Computed values

(112̄0) trigonal In₂CS surface (P3m1, no. 156), 5.7-Å-thick slab
functional: PBEsol
VBM depth below vacuum: 4.77 eV

FePdNi2 (I4/mmm), (100) surface, 7.3 Å film
functional: PBEsol
calculated E_gap: 0.00 eV

(001) tetragonal Nb₄N₅ surface (I4/m, no. 87), 4.3-Å-thick slab
functional: PBE
average distance from each atom to its closest neighbor: 2.093 Å
slab thickness between the outermost nuclei: 2.598 Å
minimum nearest-neighbour distance: 2.077 Å

CdI2-type FeI₂, neutral iron vacancy (V_Fe), 24-site supercell
functional: optB88-vdW
electronic density of states near the Fermi level (within about 0.4 eV): 1.030 states/eV per atom
spin polarisation in the vicinity of the Fermi level: -20.97 %
net spin magnetization integrated over the cell: 3.166 μ_B
largest local magnetic moment (spin contribution): 3.515 μ_B

Li4SiGeO6 (Cm)
functional: HSE06@PBE
calculated E_gap: 6.09 eV

(101) tetragonal HfO₂ surface, 11.7-Å-thick slab
functional: rSCAN
electron affinity: 2.44 eV
lab value: HfO2 (phase not stated): electron affinity 2.7 eV

rhombohedral SnBiSbTe₄ (R3m, no. 160), isolated sheet, 1L
functional: LDA
VBM depth below vacuum: 5.25 eV

rhombohedral Li₂TaNbO₆ (R3, no. 146), neutral native oxygen interstitial (Oᵢ), 40-site supercell
functional: PBE0@PBE
calculated widest DOS gap near the Fermi level E_F: 5.640 eV
calculated HOMO-LUMO energy gap ΔE_HL: 5.640 eV

trigonal SnGe₅ (P3m1, no. 156), neutral germanium vacancy (V_Ge) (site 5 of 5), 24-site supercell
functional: LAK
electronic density of states near the Fermi level (within about 0.4 eV): 0.189 states/eV per atom

In2GaAs2Sb (Imm2), (010) surface, 12.9 Å film
functional: r2SCAN
surface energy σ: 0.59 J m-2

MgInAlO4 (R3m), neutral Al vacancy, 28-atom cell, from the pure elements
functional: PBE
formation energy: 11.22 eV

(001) alpha-cristobalite SiO₂ surface (P4₁2₁2, no. 92), 8.8-Å-thick slab
functional: PBEsol
surface energy σ: 2.07 J m-2
lab value: SiO2 (amorphous): mean surface energy 0.259 J/m² (296 K, heat of solution)

(101̄0) hexagonal Cd₃Se₂Te surface (P6₃mc, no. 186), 7.6-Å-thick slab
functional: r2SCAN
surface energy σ: 0.26 J m-2

TiHfCN (R3m), neutral Hf-on-Ti antisite, 28-atom cell, from the pure elements
functional: r2SCAN
formation energy: -0.19 eV

(112̄0) trigonal Y₃Si₂I surface (P3̄m1, no. 164), 4.1-Å-thick slab
functional: PBEsol
surface energy σ: 1.09 J m-2

(100) monoclinic Pd₂HgCoO₄ surface (C2/m, no. 12), 17.7-Å-thick slab
functional: LDA
electron work function: 4.50 eV

trigonal SiGe₃O₈ (P3, no. 143)
functional: PBE
volumetric mass density: 2.921 g/cm3
lattice parameter along the a axis: 5.172 Å
average nearest-neighbor distance around Si (CN = 4): 1.641 Å

Ca2AuN (P21/m), C substituting for N, 1 in 8
functional: MACE-MPA-0 (machine-learned potential)
energy of substitution: 3.40 eV

(112̄0) rhombohedral VTiCN surface (R3m, no. 160), 7.3-Å-thick slab
functional: LDA
surface energy σ: 3.40 J m-2

monoclinic HfZrTi₂O₈ (C2, no. 5)
functional: PBE
remark: doubtful: it includes the strain energy of another functional's geometry
energy of mixing ΔE_mix (reference states: HfTiO₄ and ZrTiO₄, both in space group C2): 0.400 meV atom⁻¹

TaNbP2 (Imm2), (010) surface, 10.0 Å film
functional: r2SCAN
average distance from each atom to its closest neighbor: 2.468 Å
slab thickness between the outermost nuclei: 8.439 Å
minimum nearest-neighbour distance: 2.369 Å

(001) body-centered cubic K surface, 13.0-Å-thick slab
functional: PBEsol
electron work function: 2.17 eV
lab value: K (Im-3m): work function 2.2 eV (photoelectric)

rhombohedral SnGe₅Si₂ (R3m, no. 160), neutral germanium vacancy (V_Ge) (site 2 of 5), 32-site supercell
functional: PBE
mean radial displacement of the defect's first coordination shell (positive outward): -0.599 Å
largest atomic shift in the host crystal: 2.111 Å

rhombohedral ThPb (R3̄m, no. 166)
functional: r2SCAN
lattice parameter along the a axis: 3.535 Å
c lattice constant: 16.83 Å
volumetric mass density: 12.02 g/cm3
average distance from each atom to its closest neighbor: 3.469 Å
minimum nearest-neighbour distance: 3.469 Å
lab value: ThPb (tetragonal, related to α-ThSi2, I41/amd): density 12.51 g/cm³ (X-ray density, X-ray powder diffraction)

chalcopyrite ZnGeP2 (I-42d)
functional: PBE
harmonic mean of the directional hole effective masses: 0.177 m0
lab value: hole mass 0.5 m_e (260 to 430 K, transport)

(112̄0) trigonal CdHgTe₂ surface (P3m1, no. 156), 4.5-Å-thick slab
functional: optB88-vdW
electron affinity: 3.20 eV

monoclinic W₂Mo₂S₅Se₃ (Pm, no. 6), neutral molybdenum antisite on the tungsten site (Mo_W) (next to 4 S and 2 Se), 24-site supercell
functional: HSE06
calculated widest DOS gap near the Fermi level E_F: 1.319 eV
calculated HOMO-LUMO energy gap ΔE_HL: 1.319 eV

tetragonal KHF₂, sulfur substitutional on fluorine (S_F), site fraction 1/16
functional: PBEsol
net spin magnetization integrated over the cell: 1 μ_B
largest local magnetic moment (spin contribution): 0.207 μ_B

monoclinic SiGe (Cm, no. 8), arsenic substitutional on germanium (As_Ge) (site 5 of 5), site fraction 1/15
functional: GFN1-xTB (tight binding)
calculated widest DOS gap near the Fermi level E_F: 0.224 eV
calculated HOMO-LUMO energy gap ΔE_HL: 0.000 eV
lab value: Si0.5Ge0.5 (alloy, amorphous): optical gap 1.45 eV (film, hydrogenated a-Si,Ge:H, about 50 at.% Ge, glow discharge, Tauc plot)

skutterudite LaOs₄P₁₂, tellurium substitutional on phosphorus (Te_P), site fraction 1/24
functional: PBE
remark: doubtful
electronic density of states near the Fermi level (within about 0.4 eV): 0.130 states/eV per atom

Mo₄SeS₃Te₄, isolated sheet
functional: Stillinger-Weber (force field)
remark: doubtful: the cell and its end members may not have kept one structure
ΔE_mix vs. isostructural 2D MoSeTe and 2D MoSTe: 0.362 meV atom⁻¹

Hf3ZrO8 (I-42m)
functional: PBE
remark: doubtful
harmonic mean of the directional hole effective masses: 1.282 m0